Calculations on MgCu4Sb2 (P42/mnm) with DFT (r2SCAN) yield an average interband contribution to Im(ε) in the 800–2500 nm range of 23.
Calculations on YScBr$_{3}$ (C2/m) with hybrid DFT (HSE06) yield a calculated smallest valence-to-conduction band separation at the same k-point of 1.22 eV and a bandgap calculated with spin–orbit coupling (SOC) of 1.05 eV.
Calculations on Ca6Ag2S (P21/c) with DFT (r2SCAN) yield a plasma energy of 2.42 eV, a Fermi-surface rms average of v$_{F}$ of 3.16 ×10⁵ m/s, a product of electrical resistivity ρ and carrier mean free path λ of 28.5 ×10⁻¹⁶ Ω m², a lowest plasma frequency ω$_{p}$ of 2.17 eV, a ħω_p (max) of 2.69 eV and a product of resistivity and electron mean free path along the most favourable axis of 23.9 ×10⁻¹⁶ Ω m².
With DFT (r2SCAN), we obtain for Hf2Pd3Pt3 (Pmmm) a reflectance at 450 nm of 62 %, a reflectance at 550 nm of 61 %, a reflectance at 633 nm of 59 % and a reflectance at 650 nm of 58 %.
Calculations on Bi4As3Se (Pm) with r²SCAN+rVV10 yield an elastic modulus c$_{11}$ of 61.3 GPa, an elastic modulus c$_{12}$ of 23.1 GPa, an elastic modulus c$_{13}$ of 39.5 GPa, an elastic modulus c$_{22}$ of 87.4 GPa, an elastic modulus c$_{23}$ of 41.2 GPa and an elastic modulus c$_{33}$ of 78.3 GPa.
With DFT (r2SCAN), we obtain for InGeSbO6 (P42nm) a Ge 4p orbital occupancy per atom of 0.9, a Ge 4p-band center vs. VBM (occupied states) of -4.89 eV, a Sb 5s orbital occupancy per atom of 0.7, a Sb 5s-band center vs. VBM (occupied states) of -8.55 eV, a Sb 5p orbital occupancy per atom of 1.1 and a Sb 5p-band center vs. VBM (occupied states) of -4.97 eV.
Calculations on LuNiZn$_{4}$ (P$\bar{6}$m2) with DFT (r2SCAN) yield a volume per atom of 15.3 Å^3/atom.
Calculations on Tl2Ag2GeTe4 (Fmm2) with r²SCAN+rVV10 yield a mean net atomic charge of Tl from Bader analysis of 0.48 e, a mean net atomic charge of Ag from Bader analysis of 0.14 e, a mean net atomic charge of Ge from Bader analysis of 0.45 e and a mean net atomic charge of Te from Bader analysis of -0.42 e.
Calculations on SrY5Bi6 (C2/m) with r²SCAN+rVV10 yield a volume per atom of 32.2 Å^3/atom.
With DFT (r2SCAN), we obtain for SrCa2WN4 (Pmn21) a bulk modulus under hydrostatic loading of 76.4 GPa.
With hybrid DFT (HSE06), we obtain for C$_{32}$H$_{32}$CuN$_{2}$O$_{10}$ (P$\bar{1}$) a calculated smallest valence-to-conduction band separation at the same k-point of 3.00 eV.
With DFT (r2SCAN), we obtain for PbRhIO$_{6}$ (P312) a magnitude of the I quadrupole coupling constant of 124 MHz, a highest-frequency I NQR line of 37.1 MHz, an electric field gradient V$_{zz}$ at O of -13.1 ×10²¹ V/m², an asymmetry parameter of the electric field gradient at O of 0.95, a magnitude of the O quadrupole coupling constant of 8.09 MHz and a highest-frequency O NQR line of 2.16 MHz.
Calculations on V$_{6}$O$_{5}$F$_{19}$ (P1) with r²SCAN+U+rVV10 yield a V 3d orbital occupancy per atom of 2.7, a V 3d-band center vs. VBM (occupied states) of -4.54 eV, an O 2p orbital occupancy per atom of 4.5, an O 2p-band center vs. VBM (occupied states) of -3.24 eV, a F 2p orbital occupancy per atom of 5.4 and a F 2p-band center vs. VBM (occupied states) of -3.71 eV.
Calculations on Sc$_{2}$Ni$_{2}$Sn (Cmmm) with DFT (r2SCAN) yield a magnitude of the Ni quadrupole coupling constant of 27.8 MHz, a highest-frequency Ni NQR line of 14.1 MHz, an electric field gradient V$_{zz}$ at Sn of -17.6 ×10²¹ V/m² and an asymmetry parameter of the electric field gradient at Sn of 0.74.
Calculations on La$_{4}$Co$_{3}$MnO$_{12}$ (P$\bar{1}$) with r²SCAN+U yield a mean Bader basin volume V$_{Bader}$ of La of 17.2 Å^3, a mean Bader basin volume V$_{Bader}$ of Co of 7.6 Å^3, a mean Bader basin volume V$_{Bader}$ of Mn of 6.5 Å^3 and a mean Bader basin volume V$_{Bader}$ of O of 11.3 Å^3.
Calculations on SmNiGa (Pnma) with DFT (r2SCAN) yield a volume per atom of 18.4 Å^3/atom.
With DFT (r2SCAN), we obtain for SrLa$_{2}$Rh$_{4}$As$_{4}$ (Pmmm) a volume per atom of 20.5 Å^3/atom.
Calculations on RbSnCl$_{2}$F (P2$_{1}$/m) with hybrid DFT (HSE06) yield a calculated E$_{g}$ of 3.95 eV.
Calculations on PbCd$_{5}$Cl$_{12}$ (C2/m) with r²SCAN+rVV10 yield a mean net atomic charge of Pb from Bader analysis of 1.32 e, a mean net atomic charge of Cd from Bader analysis of 1.21 e and a mean net atomic charge of Cl from Bader analysis of -0.62 e.
Calculations on Ca$_{4}$In$_{5}$Ga$_{2}$ (P2/m) with DFT (r2SCAN) yield a Ga 4p orbital occupancy per atom of 2.5 and a centroid of the occupied Ga 4p PDOS (E$_{F}$ = 0) of -2.35 eV.
Calculations on ordered GeTe$_{0.8}$S$_{0.2}$ (Imm2) with r²SCAN+rVV10 shifted to the HSE06 gap yield a refractive index for 589 nm light polarised parallel to the a-axis of 5.62, a refractive index for 589 nm light polarised parallel to the b-axis of 3.86 and a n (E ∥ c, λ = 589 nm) of 6.21.
With DFT (r2SCAN), we obtain for Sc$_{6}$Cu$_{2}$Ag (Immm) an E$_{form}$ of -0.16 eV atom⁻¹.
With DFT (r2SCAN), we obtain for La$_{2}$TiCo$_{16}$ (R3m) a Co 3d orbital occupancy per atom of 7.7 and a centroid of the occupied Co 3d PDOS (E$_{F}$ = 0) of -2.75 eV.
Calculations on Ba2Zn4SnGe3 (P-4m2) with DFT (r2SCAN) yield a plasma energy of 4.68 eV, a Fermi-surface rms average of v$_{F}$ of 10.2 ×10⁵ m/s, a product of electrical resistivity ρ and carrier mean free path λ of 24.8 ×10⁻¹⁶ Ω m², a lowest plasma frequency ω$_{p}$ of 1.27 eV, a ħω_p (max) of 5.66 eV and a product of resistivity and electron mean free path along the most favourable axis of 17.3 ×10⁻¹⁶ Ω m².
Calculations on Al5CuPtSr (Imm2, No. 44) with DFT (r2SCAN) yield an interband contribution to ε$_{2}$ at 3 eV of 15 and an interband contribution to ε$_{2}$ at 5 eV of 5.3.
With DFT (r2SCAN), we obtain for Cr$_{2}$Al (P$\bar{3}$m1) (remark: metallic, and in good metals electrons carry most of the heat) a B/G ratio of 1.02, a longitudinal sound velocity of 6.82 km s⁻¹, a shear wave velocity of 4.45 km s⁻¹, an average elastic wave velocity v$_{m}$ of 4.87 km s⁻¹, a Debye temperature of 610 K and a κ$_{min}$ of 1.5 W/mK.
Calculations on Y$_{6}$AlTe$_{3}$Se$_{2}$ (C2/m) with r²SCAN+rVV10 yield a total DOS at the Fermi energy calculated with SOC of 0.45 per eV per atom.
Calculations on Ta$_{2}$B (I4/mcm) with DFT (r2SCAN) yield a magnitude of the B quadrupole coupling constant of 1.33 MHz and a highest-frequency B NQR line of 0.663 MHz.
With r²SCAN+rVV10, we obtain for PdSnSe$_{4}$ (C2/m) a DOS effective mass m*$_{DOS}$ (holes) of 0.40 mₑ, a VB effective density of states at 300 K of 6.3e+18 per cm³ and an energy spacing of the two uppermost valence bands of 0.66 eV.
Calculations on Mo$_{3}$RhN (Pm$\bar{3}$m) with DFT (r2SCAN) yield a first-neighbor distance r(Mo–N) of 2.03 Å and a first-neighbor distance r(Mo–Rh) of 2.87 Å.
Calculations on PbYAgS3 (C2/m) with DFT (r2SCAN) yield an electric field gradient V$_{zz}$ at Ag of -6.09 ×10²¹ V/m², an asymmetry parameter of the electric field gradient at Ag of 0.09, an electric field gradient V$_{zz}$ at Pb of 14.4 ×10²¹ V/m², an asymmetry parameter of the electric field gradient at Pb of 0.28, an electric field gradient V$_{zz}$ at Y of 0.90 ×10²¹ V/m² and an asymmetry parameter of the electric field gradient at Y of 0.69.
Calculations on MnP$_{2}$O$_{6}$ (C2/c) with r²SCAN+U yield a first-neighbor distance r(P–O) of 1.48 Å and a first-neighbor distance r(Mn–O) of 2.09 Å.